Computed values

formula & space group & system & functional & remark & result \\
\hline
F$_{6}$MgMo & No. 12 & O substitutional on F ($\mathrm{O_{F}}$) (site 1 of 2), 1 in 24 & vdW-DF-C09 & doubtful: it includes the strain energy of another functional's geometry & substitutional energy 0.15 eV \\
NbP$_{2}$Ta & No. 5 & - & GGA-PBEsol & - & K$_{0}$ 211 GPa \\
S$_{2}$Se$_{4}$Sn$_{2}$Zr & - & freestanding sheet & MS2 & doubtful & ionization potential 6.27 eV \\
magnesium pyrovanadate (110) & No. 12 & 15.1 Å film & HSE & - & avg. NN distance r$_{NN}$ 1.755 Å; vertical distance between the film's topmost and bottommost nuclei 14.52 Å; closest atom–atom distance 1.672 Å \\
WPt2Ge3 & Pmc21 & (010) surface, 9.3 Å film & HSE12s & - & calculated energy gap 0.00 eV \\
CsIBr2 & R-3m & (11-20) surface, 6.4 Å film & vdW-DF3-opt1 & - & ionization potential 6.22 eV \\
gallium diiodide (100) & No. 5 & 16.5 Å film & HSE & - & calculated minimum direct band gap 3.386 eV \\
Cd$_{4}$S$_{4}$TeZn (010) & No. 44 & 8.3 Å film & GGA-PBEsol & - & electron affinity (EA) 4.20 eV \\
Sc6AgTe2 & P-62m & neutral Ag-on-Te antisite, 27-atom cell & r²SCAN & - & mean outward NN displacement Δr around the defect -0.022 Å; maximum host-atom displacement 0.061 Å \\
Cs2LiBiCl6 & Fm-3m & Zr substituting for Bi, 1 in 4 & DD-RSH-CAM & doubtful & calculated maximum bandgap in the neighbourhood of the Fermi energy 3.090 eV \\
NOP & No. 9 & F substitutional on O ($\mathrm{F_{O}}$), 1 in 12 & HSEsol & - & calculated HOMO-LUMO energy gap ΔE$_{HL}$ 2.718 eV; total spin moment m$_{s}$ of the cell 1 μ_B; max. atomic spin moment m$_{s}$ 0.290 μ_B \\
Ga$_{4}$Mg$_{7}$ & No. 187 & neutral interstitial Mg ($\mathrm{Mg_{i}}$), 33-atom cell & r²SCAN & - & DOS near E$_{F}$ (about ±0.4 eV) 0.296 states/eV per atom \\